First-principles data

gaseous AsCl2(NHMe), name: dichloro(methylamino)arsine
functional: PBE0-D3(BJ)//ωB97X-D3(BJ)
remark: not checked against measurements
VIE: 9.61 eV
adiabatic electron affinity EA_ad: 1.44 eV
vertical detachment energy of the anion: 2.93 eV

gaseous Ir(O2CH)2, name: bis(formato)iridium
functional: PBE0-D3(BJ)//ωB97X-D3(BJ)
remark: not checked against measurements
VIE: 8.65 eV
ionization energy (adiabatic): 8.56 eV
electron affinity (vertical): 1.32 eV